DFT results

[r²SCAN+rVV10 with HSE06 band edges] rhombohedral TlBiS2(01-12) covered by tetragonal AgAlS2(110): valence band offset ΔEv (positive if lower in TlBiS2) = -0.931 eV, conduction band offset ΔEc (positive if lower in TlBiS2) = 1.86 eV
[r²SCAN+rVV10] film of Mo(110) on MgGa2O4(001) (remark: this method failed a lab check: a work of adhesion's change between two substrates): interfacial cleavage energy = 1.36 J/m^2, W_adh (upper limit 2 × metal surface energy) = 1.36 J/m^2, equilibrium wetting angle θeq = 127 degrees
[r²SCAN+rVV10 with HSE06 band edges] hexagonal ZrTe(10-10) contact to cubic MgO(100) (remark: this method failed a lab check: a barrier's change between two metals on one substrate): Ec − EF at the interface = 4.62 eV, EF − Ev at the interface = 2.07 eV
[r²SCAN+rVV10 with HSE06 band edges] trigonal Ge2Sb2Te5(0001) covered by hexagonal BN(0001): valence band offset ΔEv (positive if lower in Ge2Sb2Te5) = -1.91 eV, conduction band offset ΔEc (positive if lower in Ge2Sb2Te5) = 3.27 eV
[r²SCAN+rVV10] cubic Co2FeAl(111) with a hexagonal Ti(0001) overlayer: work of separation (WoS) = 5.37 J/m^2, minimum distance across the interface d_min = 2.11 Å
[r²SCAN+rVV10] P42/mnm TiO2(110) on P63/mmc BN(0001): work of separation (WoS) = 0.307 J/m^2, minimum distance across the interface d_min = 2.88 Å, dipole-induced potential shift at the interface = 0.0189 eV
[r²SCAN+rVV10 with HSE06 band edges] F-43m ZnS(110) on P63/mmc CuScO2(11-20): valence band offset ΔEv (positive if lower in CuScO2) = -0.314 eV, conduction band offset ΔEc (positive if lower in CuScO2) = -0.563 eV
[r²SCAN+rVV10 with HSE06 band edges] Ti3C2Cl2/1L-PtSe2 junction (remark: this method failed a lab check: a barrier's change between two contacts, against spectra): Ec − EF at the interface = 0.538 eV, EF − Ev at the interface = 1.20 eV
[r²SCAN+rVV10] monoclinic ZrS3(001) with a trigonal Ag2F(01-11) overlayer (remark: this method failed a lab check: work of separation): work of separation (WoS) = 0.557 J/m^2
[r²SCAN+rVV10 with HSE06 band edges] cubic Si(110) covered by tetragonal Ga2AsP(100) [zincblende (110)]: valence band offset ΔEv (positive if lower in Si) = -0.0280 eV, conduction band offset ΔEc (positive if lower in Si) = 0.616 eV
[HSE06 + spin-orbit coupling] In0.75Ga0.25As0.8125Sb0.1875–AlAs1−xSbx (x = 0.9375) heterointerface, coherently strained to (001)-oriented InAs: conduction band offset ΔEc (positive if lower in In0.75Ga0.25As0.8125Sb0.1875) = 1.27 eV, valence band offset ΔEv (positive if lower in AlAs0.0625Sb0.9375) = 0.0271 eV, computed band gap of In0.75Ga0.25As0.8125Sb0.1875 = 0.164 eV, computed band gap of AlAs0.0625Sb0.9375 = 1.46 eV
[r²SCAN+rVV10 with HSE06 band edges] rhombohedral GeSb2Te4(0001) covered by cubic LaAlO3(110): valence band offset ΔEv (positive if lower in GeSb2Te4) = -2.84 eV, conduction band offset ΔEc (positive if lower in GeSb2Te4) = 1.80 eV
[r²SCAN+rVV10 with HSE06 band edges] rhombohedral NaInS2(10-14) covered by cubic KCl(100): valence band offset ΔEv (positive if lower in NaInS2) = -1.67 eV, conduction band offset ΔEc (positive if lower in NaInS2) = 2.12 eV
[r²SCAN+rVV10] rhombohedral CuAlO2(01-12) with a rhombohedral PtCoO2(01-12) overlayer (remark: this method failed a lab check: work of separation): work of separation (WoS) = 3.04 J/m^2
[r²SCAN+rVV10] P63/mmc Ti3Al(0001) on Fm-3m VN(100): work of separation (WoS) = 3.48 J/m^2, minimum distance across the interface d_min = 1.96 Å, work function difference (Ti3Al minus VN) = 0.625 eV
[DFT (r2SCAN)] a-SiO2/a-HfO2 (oxide layer: 50% Ba + 50% P) (remark: a learned potential made the glass): extra thickness = 3.45 Å, energy relative to the crystalline oxide, normalised per cation = -1.71 eV
[r²SCAN+rVV10] trigonal BiPO4(10-10) with a tetragonal In(110) overlayer: minimum distance across the interface d_min = 2.24 Å
[r²SCAN+rVV10 with HSE06 band edges] tetragonal MgSiAs2(101) covered by cubic NaBr(100), lattice match 2: valence band offset ΔEv (positive if lower in MgSiAs2) = -2.68 eV, conduction band offset ΔEc (positive if lower in MgSiAs2) = 0.898 eV
[r²SCAN+rVV10 with HSE06 band edges] hexagonal Ta4AlC3(0001) contact to rhombohedral Al2O3(0001), lattice match 2 (remark: this method failed a lab check: a barrier's change between two metals on one substrate): Ec − EF at the interface = 4.15 eV, EF − Ev at the interface = 4.05 eV
[r²SCAN+rVV10] orthorhombic BaTiO3(100) with a cubic KF(100) overlayer: work of separation (WoS) = 0.719 J/m^2, minimum distance across the interface d_min = 2.00 Å, dipole-induced potential shift at the interface = -2.90 eV
[r²SCAN+rVV10] tetragonal PdS(101) with a tetragonal SnO2(100) overlayer: work of separation (WoS) = 0.853 J/m^2, minimum distance across the interface d_min = 2.07 Å, dipole-induced potential shift at the interface = 0.944 eV
[r²SCAN+rVV10] cubic SrO(100) with an orthorhombic TiGe2(010) overlayer (remark: this method failed a lab check: work of separation): work of separation (WoS) = 0.608 J/m^2
[DFT (r2SCAN)] TiMoB4 (space group P6/mmm), partner: sapphire(0001): interfacial work of adhesion to the α-alumina (0001) surface, computed with r2SCAN = 0.76 J/m^2, r2SCAN ratio of work of adhesion on sapphire(0001) to work of cohesion = 0.19, γ_int with α-Al₂O₃(0001) (r2SCAN) = 3.10 J/m^2
[r²SCAN+rVV10 with HSE06 band edges] orthorhombic K2PtS2(013) covered by cubic NaF(100), lattice match 2: valence band offset ΔEv (positive if lower in K2PtS2) = -4.64 eV, conduction band offset ΔEc (positive if lower in K2PtS2) = 1.80 eV